Simulation summary

isolated In adatom on a 1T-PtSe₂ monolayer / transition-state theory on r²SCAN+rVV10 (remark: this method missed its lab check on barriers; may depend on the cell and k-mesh) / rate constant k_hop(25 °C) per path, easiest direction: 2.8e+09 s⁻¹ / rate constant k_hop(100 °C) per path, easiest direction: 9.8e+09 s⁻¹ / rate constant k_hop(250 °C) per path, easiest direction: 4.2e+10 s⁻¹
single Zn atom adsorbed on Au(100) / transition-state theory on r²SCAN+rVV10 (remark: this method missed its lab check on barriers) / rate constant k_hop(25 °C) per path, easiest direction: 24 s⁻¹ / rate constant k_hop(100 °C) per path, easiest direction: 4700 s⁻¹ / rate constant k_hop(250 °C) per path, easiest direction: 1.9e+06 s⁻¹ / rate constant k_hop(400 °C) per path, easiest direction: 5.2e+07 s⁻¹